Within r2SCAN+rVV10, AgMgPS4 in Pna21 is found to have an atomic volume of 21.5 Å³ per atom.

tetragonal ErSc4SbAs4 in I4/m was studied in DFT-r2SCAN, where its atomic volume equals 22.2 Å³ per atom.

monoclinic Na8GdGa6Ge5O24(CH4)(BH4) in P2 was studied in DFT-r2SCAN, where its formation energy equals -1.71 eV per atom.

Within DFT-r2SCAN, K2Li4Au3 in I4/mmm (elements: metals) is found to have a lowest energy change on exchanging the positions of two dissimilar atoms of -0.80 eV.

Within DFT-r2SCAN, cubic Ca2Th2Ge3 (calcium thorium germanide) in I213 is found to have a G of 32 GPa and a Young's modulus of elasticity of 81 GPa.

Within DFT-HSE06, trigonal Ca2Mg2Ta2O9 (calcium magnesium tantalum oxide) in P-3c1 is found to have a formation energy of -2.96 eV per atom.

rhombohedral UNbC2 (uranium niobium carbide) in R-3m was studied in DFT-r2SCAN, where its formation energy equals -0.55 eV per atom.

hexagonal ScHfFe3Al intermetallic in P63mc was studied in DFT-r2SCAN, where its density equals 7.71 g/cm3, its formation energy with respect to competing phases equals 20 meV atom⁻¹, its cohesion energy equals 4.96 eV per atom and its density of states at the Fermi level equals 0.52 per eV per atom.